When Si: the Si(001) surface with 1 B, 2 Cl and 2 H added, structure dbf428 is calculated with PBEsol, the energy from the start is 0.21 eV.